{"formula": "BaSr3Bi2S", "sg": "I4mm", "xc": "r2SCAN+SOC", "remark": "doubtful: the cell and its end members may not have kept one structure", "E_mix (ref. Sr4Bi2S and Ba4Bi2S, both I4/mmm) [meV atom⁻¹]": -39.37}